First-principles data

DFT (PBEsol) predicts that tetragonal Li2MgGeTe4 [I-4] has a hole effective mass (harmonic mean over directions) of 0.373 m_e, a G_VRH of 8.74 GPa, a modulus of elasticity (Hill average) of 23.63 GPa, an elastic stiffness constant C11 of 34.21 GPa and an elastic stiffness constant C12 of 20.64 GPa.
hybrid DFT (HSE06) gives tetragonal magnesium acetylide (MgC2) [P42/mnm] (remark: doubtful) a hole effective mass (harmonic mean over directions) of 1.323 m_e.